Computed values

With HSE06 on r²SCAN geometries, we obtain for a Zn atom (bonded to 4 O; 2.36 Å from the defect) at interstitial H (charge +1; as a hydroxyl; nearest metals Ga at 2.4 Å, Zn at 2.4 Å, In at 3.1 Å, Ga at 3.3 Å and Ga at 3.3 Å) in amorphous InGaZnO4 of low density (5.24 g/cm³) (remark: such values missed their lab check; a learned potential made the glass) an electric quadrupole interaction constant C_Q(⁶⁷Zn) of 34.2 MHz.